Calculated properties

Formula & Space group & System & Theory & Remark & Result \\
\hline
HfZrSnGeO₈ & Pm, No. 6 & -0.5% [001] uniaxial strain & PET-OMat-S (machine-learned potential) & - & total energy per atom referenced to zero strain 0.142 meV per atom; uniaxial tensile stress (negative in compression) -0.739 GPa \\
Rh₂Ni₃Al₁₀ & P4/mmm, No. 123 & +4.5% (001) biaxial strain & PET-OMat-S (machine-learned potential) & - & total energy per atom referenced to zero strain 37.88 meV per atom; average in-plane normal stress (+ tensile, − compressive) 8.186 GPa \\
Mg₂H₂GeO₅ & Imm2, No. 44 & under +1.5% shear between [010] and [001] & MACE-MPA-0 (machine-learned potential) & - & total energy per atom referenced to zero strain 0.110 meV per atom; shear stress 0.184 GPa \\
γ-Ge₃N₄ & - & -0.75% (001) biaxial strain & PET-MAD-S 1.6 (machine-learned potential) & - & total energy per atom referenced to zero strain 1.475 meV per atom; average in-plane normal stress (+ tensile, − compressive) -3.182 GPa \\
ordered Zr₀.₅Ti₀.₅O₂ & Cmmm, No. 65 & (001)-plane biaxial strain: +3.6%, cell clamped out of plane & rigid-ion Morse (force field) & - & total energy per atom referenced to zero strain 47.65 meV per atom; average in-plane normal stress (+ tensile, − compressive) 16.58 GPa \\
SnO₂ & I4/m, No. 87 & [001] axis strained by +1.6%, remaining dimensions unchanged & PET-OMat-S (machine-learned potential) & - & total energy per atom referenced to zero strain 3.159 meV per atom; uniaxial tensile stress (negative in compression) 3.931 GPa \\
Ge5Sn & P2/m & +1.2% biaxial strain in the (001) plane & GFN1-xTB (tight binding) & - & total energy per atom referenced to zero strain 2.477 meV per atom; average in-plane normal stress (+ tensile, − compressive) 1.329 GPa \\
CuAu-ordered GaAs₀.₅Sb₀.₅ & - & -2.4% (001) biaxial strain & MACE-MPA-0 (machine-learned potential) & - & total energy per atom referenced to zero strain 6.679 meV per atom; average in-plane normal stress (+ tensile, − compressive) -1.697 GPa \\
PtS₂ & P3̄m1, No. 164 & (0001)-plane biaxial strain: +2%, cell clamped out of plane & PBE+D3(BJ) & - & total energy per atom referenced to zero strain 11.55 meV per atom; average in-plane normal stress (+ tensile, − compressive) 5.440 GPa \\
CoAl₅ & P2/m, No. 10 & +1% (001) biaxial strain & PET-OMat-S (machine-learned potential) & - & total energy per atom referenced to zero strain 1.123 meV per atom; average in-plane normal stress (+ tensile, − compressive) 1.191 GPa \\
Zn2SiO4 & I-42d & -3% biaxial strain in the (001) plane, other dimensions held & PBEsol & - & total energy per atom referenced to zero strain 14.71 meV per atom; average in-plane normal stress (+ tensile, − compressive) -7.218 GPa \\
CoNiSi4 & R-3m & +4.5% uniaxial strain along [0001], other dimensions held & MACE-MPA-0 (machine-learned potential) & - & total energy per atom referenced to zero strain 21.23 meV per atom; uniaxial tensile stress (negative in compression) 10.49 GPa \\
β-InSe & - & +1.6% (0001) biaxial strain & PBE+D3(BJ) & - & total energy per atom referenced to zero strain 3.350 meV per atom; average in-plane normal stress (+ tensile, − compressive) 1.114 GPa \\
GeS & R3m, No. 160 & -1.5% (0001) biaxial strain & PBEsol & - & total energy per atom referenced to zero strain 3.642 meV per atom; average in-plane normal stress (+ tensile, − compressive) -1.886 GPa \\
LiGaCl4 & C2/m & +1.5% uniaxial strain along [010] & PET-OMat-S+D3(BJ) (machine-learned potential) & - & total energy per atom referenced to zero strain 0.895 meV per atom; uniaxial tensile stress (negative in compression) 0.885 GPa \\
Ge6Sn2Se7Te & Pm & -1.5% biaxial strain in the (001) plane & PBEsol & doubtful: it relaxed to a cell whose proportions differ from the given one's by over 8% & total energy per atom referenced to zero strain 3.911 meV per atom; average in-plane normal stress (+ tensile, − compressive) -1.713 GPa \\
ScAl₃O₆ & Cm, No. 8 & +1.2% (100) biaxial strain & rigid-ion Morse (force field) & - & total energy per atom referenced to zero strain 2.599 meV per atom; average in-plane normal stress (+ tensile, − compressive) 3.435 GPa \\
FeNiB & Fmmm & -2% biaxial strain in the (010) plane & MACE-MPA-0 (machine-learned potential) & - & total energy per atom referenced to zero strain 10.07 meV per atom; average in-plane normal stress (+ tensile, − compressive) -9.282 GPa \\
AuIn4 & Ccce & -1% biaxial strain in the (010) plane & vdW-DF2 & doubtful & total energy per atom referenced to zero strain 0.725 meV per atom \\
ordered Ge₀.₉₃₇₅Si₀.₀₆₂₅ & Pm, No. 6 & -3% [010] uniaxial strain & GFN1-xTB (tight binding) & - & total energy per atom referenced to zero strain 6.716 meV per atom; uniaxial tensile stress (negative in compression) -2.949 GPa \\
ordered In₀.₅Ga₀.₅N & P4̄m2, No. 115 & -1% (001) biaxial strain & PBEsol & - & total energy per atom referenced to zero strain 1.834 meV per atom; average in-plane normal stress (+ tensile, − compressive) -2.046 GPa \\
PdNiGe₂ & P2₁/m, No. 11 & +1% (001) biaxial strain & PET-MAD-S 1.6 (machine-learned potential) & - & total energy per atom referenced to zero strain 1.585 meV per atom; average in-plane normal stress (+ tensile, − compressive) 1.692 GPa \\
Ag₃Cu₂NiSn₂ & Pmm2, No. 25 & -1% (010) biaxial strain & PBEsol & doubtful & total energy per atom referenced to zero strain 1.761 meV per atom \\
ordered Mg₀.₅Zn₀.₅O & R3̄m, No. 166 & -0.8% [11̄00] uniaxial strain & rigid-ion Morse (force field) & - & total energy per atom referenced to zero strain 0.511 meV per atom; uniaxial tensile stress (negative in compression) -2.204 GPa \\